Calculated properties

Within ωB97M(2) with measured sublimation enthalpies and rev-vdW-DF2's formation energy of the solid, the reaction of gaseous MoI4 with 4 SiH3N(CH3)2(g) to give solid MoSi2, 4 CH3NCH2(g), 2 SiI2(g) and 8 H2(g) (remark: the same calculation in ωB97M-V missed its lab check) is found to have a reaction enthalpy at 298 K of 4.55 eV.
Within ωB97M(2) with measured sublimation enthalpies and rev-vdW-DF2's formation energy of the solid, the formation of TiSi2(s) + 3 TiCl4(g) + 4 SiF4(g) + 6 H2(g) from 4 TiF4(g) + 6 SiH2Cl2(g) (remark: the same calculation in ωB97M-V missed its lab check) is found to have a reaction enthalpy at 298 K of -5.85 eV.
Within ωB97M-V with measured sublimation enthalpies, the reaction 1/2 [CoCl2]2(g) + 2 SiH(CH3)3(g) → Co(s) + 2 SiCl(CH3)3(g) + H2(g) (remark: this method missed its lab check) is found to have a reaction enthalpy at 298 K of -2.39 eV.
the reaction Ir(cod)Cp(g) + 67/2 N2O(g) → Ir(s) + 12 CO2(g) + CO(g) + 67/2 N2(g) + 17/2 H2O(g) (cod: 1,5-cyclooctadiene) was studied in ωB97M-V with measured sublimation enthalpies (remark: this method missed its lab check), where its reaction enthalpy at 298 K equals -103.12 eV.
Within CCSD(T) with measured sublimation enthalpies, the reaction Rh(acac)(CO)2(g) → Rh(s) + CH2C(OH)CHCO(g) + 1/2 C2H2(g) + 2 CO(g) + H2(g) (acac: acetylacetonate) is found to have a reaction enthalpy at 298 K of 3.96 eV.
the net deposition reaction WBr5 (g) + 5⁄2 CH3OH (g) -> W (s) + 5⁄2 HCHO (g) + 5 HBr (g) was studied in CCSD(T) with measured sublimation enthalpies, where its reaction enthalpy at 298 K equals 2.61 eV.
the reaction 5 Mo((CH3)3CN)2(N(CH3)2)2(g) + 3/2 Si2Cl6(g) → Mo5Si3(s) + 10 CH3C(CH2)CH3(g) + 10 CH3NCH2(g) + 11/2 H2(g) + 5 N2(g) + 9 HCl(g) was studied in ωB97M(2) with measured sublimation enthalpies and rev-vdW-DF2's formation energy of the solid (remark: the same calculation in ωB97M-V missed its lab check), where its reaction enthalpy at 298 K equals 16.23 eV.
Within ωB97M-V with measured sublimation enthalpies and rev-vdW-DF2's formation energy of the solid, the reaction 2 Ru(Me-amd)2(CO)2(g) + 6 SiH3Cl(g) → Ru2Si3(s) + 4 CH3NCCH2(g) + 3 SiCl2(g) + 4 HCN(g) + 4 CO(g) + 15 H2(g) (Me-amd: N,N'-dimethylacetamidinate) (remark: this method missed its lab check) is found to have a reaction enthalpy at 298 K of 14.31 eV.
the reaction Ni(iPr-amd)2(g) + 2 SiH2I2(g) → NiSi2(s) + 2 CH3CH(CH3)NCHCH3(g) + 2 CH3CN(g) + C2H2(g) + 2 H2(g) + 4 HI(g) (iPr-amd: N,N'-diisopropylacetamidinate) was studied in ωB97M(2) with measured sublimation enthalpies and rev-vdW-DF2's formation energy of the solid (remark: the same calculation in ωB97M-V missed its lab check), where its reaction enthalpy at 298 K equals 5.73 eV.
the reaction W(C6H6)2(g) + 2 SiH3CH3(g) → WSi2(s) + 7 C2H2(g) + 5 H2(g) was studied in CCSD(T) with measured sublimation enthalpies and rev-vdW-DF2's formation energy of the solid, where its reaction enthalpy at 298 K equals 12.32 eV.
the reaction Cu(P(CH3)3)(acac)(g) + [AlCl3]2(g) + 2 H2(g) → CuAl(s) + Al(acac)Cl2(g) + P(CH3)3(g) + 4 HCl(g) (acac: acetylacetonate) was studied in ωB97M-V with measured sublimation enthalpies and rev-vdW-DF2's formation energy of the solid (remark: this method missed its lab check), where its reaction enthalpy at 298 K equals 2.43 eV.
Within ωB97M(2) with measured sublimation enthalpies and rev-vdW-DF2's formation energy of the solid, the reaction Ru(acac)2(CO)2(g) + 6 AlH3(N(CH3)3)(g) → RuAl6(s) + 6 N(CH3)3(g) + 2 CH3CHCH2(g) + 6 CO(g) + 10 H2(g) (acac: acetylacetonate) (remark: the same calculation in ωB97M-V missed its lab check) is found to have a reaction enthalpy at 298 K of 4.11 eV.
Within ωB97M(2) with measured sublimation enthalpies, the reaction Ru(cymene)(chd)(g) + 21/2 CH3OH(g) → Ru(s) + 21/2 CO(g) + 16 CH4(g) (chd: 1,3-cyclohexadiene, cymene: p-cymene) (remark: the same calculation in ωB97M-V missed its lab check) is found to have a reaction enthalpy at 298 K of -3.59 eV.
the reaction Ti(N(CH3)2)2Cl2(g) + 3/2 [AlI3]2(g) + 9/2 H2(g) → TiAl(s) + 2 AlCl(g) + HN(CH3)2(g) + CH3NCH2(g) + 9 HI(g) was studied in ωB97M(2) with measured sublimation enthalpies and rev-vdW-DF2's formation energy of the solid (remark: the same calculation in ωB97M-V missed its lab check), where its reaction enthalpy at 298 K equals 14.55 eV.
Within ωB97M(2) with measured sublimation enthalpies, the reaction Ti(N(CH3)2)3Cp(g) + 6 H2(g) → Ti(s) + 3 HCN(g) + 8 CH4(g) (remark: the same calculation in ωB97M-V missed its lab check) is found to have a reaction enthalpy at 298 K of -0.83 eV.
Within ωB97M-V with measured sublimation enthalpies, the reaction MoO2Cl2(g) + 5/3 BH3(g) → Mo(s) + 2/3 BCl3(g) + BH2OH(g) + H2O(g) (remark: this method missed its lab check) is found to have a reaction enthalpy at 298 K of -4.13 eV.
Within ωB97M-V with measured sublimation enthalpies and rev-vdW-DF2's formation energy of the solid, the reaction 13 Al(CH3CH(CH2)CH3)3(g) + 3 TiI4(g) → Ti3Al(s) + 12 Al(CH3CH(CH2)CH3)2I(g) + 15/2 CH3CH(CH3)CH3(g) + 15/2 CH3C(CH2)CH3(g) (remark: this method missed its lab check) is found to have a reaction enthalpy at 298 K of -4.59 eV.
the reaction Pt(CH3)2(CO)2(g) → Pt(s) + 1/3 C2H2(g) + 2 CO(g) + 4/3 CH4(g) was studied in ωB97M(2) with measured sublimation enthalpies (remark: the same calculation in ωB97M-V missed its lab check), where its reaction enthalpy at 298 K equals 0.04 eV.
Within ωB97M-V with measured sublimation enthalpies and rev-vdW-DF2's formation energy of the solid, the reaction Sc(Me-amd)Cp2(g) + 4 Al(CH3)3(g) → Al3Sc(s) + AlCp(g) + 19/2 C2H4(g) + 2 HCN(g) + 5 H2(g) (Me-amd: N,N'-dimethylacetamidinate) (remark: this method missed its lab check) is found to have a reaction enthalpy at 298 K of 12.65 eV.
Within CCSD(T) with measured sublimation enthalpies, the reaction Ni(tmeda)Cl2(g) + 2/3 NH3(g) → Ni(s) + tmeda(g) + 1/3 N2(g) + 2 HCl(g) (tmeda: tetramethylethylenediamine) is found to have a reaction enthalpy at 298 K of 1.81 eV.
Within ωB97M-V with measured sublimation enthalpies and rev-vdW-DF2's formation energy of the solid, the reaction ScCp2Cl(g) + SiCl4(g) + 5/2 H2(g) → ScSi(s) + 5 C2H2(g) + 5 HCl(g) (remark: this method missed its lab check) is found to have a reaction enthalpy at 298 K of 15.19 eV.
Within ωB97M-V with measured sublimation enthalpies and rev-vdW-DF2's formation energy of the solid, the reaction 7 AlH3(N(CH3)3)(g) + 3 [CuCl]3(g) → Cu9Al4(s) + 3 AlCl3(g) + 7 N(CH3)3(g) + 21/2 H2(g) (remark: this method missed its lab check) is found to have a reaction enthalpy at 298 K of -11.47 eV.
the reaction Ru(chd)(CO)3(g) + Al(C2H5)3(g) → RuAl(s) + chd(g) + 3 C2H4(g) + 3 CO(g) + 3/2 H2(g) (chd: 1,3-cyclohexadiene) was studied in CCSD(T) with measured sublimation enthalpies and rev-vdW-DF2's formation energy of the solid, where its reaction enthalpy at 298 K equals 2.83 eV.
the reaction Cu(hfac)(vtms)(g) + 4 O2(g) + 5/3 NH3(g) → Cu(s) + vtms(g) + 5 CO2(g) + 5/6 N2(g) + 6 HF(g) (hfac: hexafluoroacetylacetonate, vtms: vinyltrimethylsilane, SiC5H12) was studied in ωB97M-V with measured sublimation enthalpies (remark: this method missed its lab check), where its reaction enthalpy at 298 K equals -18.98 eV.
the reaction NiCp(NO)(g) + 4 Al(CH3)3(g) → NiAl3(s) + AlCp(g) + HCN(g) + CO(g) + 5/2 H2(g) + 10 CH3(g) was studied in CCSD(T) with measured sublimation enthalpies and rev-vdW-DF2's formation energy of the solid, where its reaction enthalpy at 298 K equals 16.44 eV.
Within ωB97M(2) with measured sublimation enthalpies and rev-vdW-DF2's formation energy of the solid, the reaction CoCp(CO)2(g) + 2/3 Si3H8(g) → CoSi2(s) + CpH(g) + 2 CO(g) + 13/6 H2(g) (remark: the same calculation in ωB97M-V missed its lab check) is found to have a reaction enthalpy at 298 K of 0.96 eV.
Within ωB97M-V with measured sublimation enthalpies and rev-vdW-DF2's formation energy of the solid, the overall reaction 5 Ti[N(CH3)2]4(g) + 3 Si2H6(g) → Ti5Si3(s) + 20 CH3NCH2(g) + 13 H2(g) + 3 SiH4(g) (remark: this method missed its lab check) is found to have a reaction enthalpy at 298 K of 19.45 eV.
the reaction Ni(EtCp)2(g) + SiH4(g) → NiSi(s) + 2 cyclo[C(CHCH3)CHCHCHCH](g) + 3 H2(g) was studied in ωB97M(2) with measured sublimation enthalpies and rev-vdW-DF2's formation energy of the solid (remark: the same calculation in ωB97M-V missed its lab check), where its reaction enthalpy at 298 K equals 1.28 eV.
Within ωB97M(2) with measured sublimation enthalpies and rev-vdW-DF2's formation energy of the solid, the reaction 3 MoF6(g) + 7 SiH3CH3(g) → Mo3Si(s) + 6 SiF3CH3(g) + 21/2 H2(g) + CH3(g) (remark: the same calculation in ωB97M-V missed its lab check) is found to have a reaction enthalpy at 298 K of -25.39 eV.
Within ωB97M-V with measured sublimation enthalpies and rev-vdW-DF2's formation energy of the solid, the overall reaction Ti(C6H6)2(g) + (1/3) Si3H8(g) = TiSi(s) + 2 C6H6(g) + (4/3) H2(g) (remark: this method missed its lab check) is found to have a reaction enthalpy at 298 K of -2.64 eV.
the reaction 2 Co(EtCp)2(g) + SiHCl3(g) → Co2Si(s) + 11/3 cyclo[C(CHCH3)CHCHCHCH](g) + 7/6 C2H4(g) + 3 HCl(g) was studied in ωB97M-V with measured sublimation enthalpies and rev-vdW-DF2's formation energy of the solid (remark: this method missed its lab check), where its reaction enthalpy at 298 K equals 4.13 eV.
Within ωB97M-V with measured sublimation enthalpies and rev-vdW-DF2's formation energy of the solid, the reaction of gaseous Ru(CO)5 with 2 Al(C2H5)3(g) to give solid RuAl2, 6 C2H4(g), 5 CO(g) and 3 H2(g) (remark: this method missed its lab check) is found to have a reaction enthalpy at 298 K of 4.46 eV.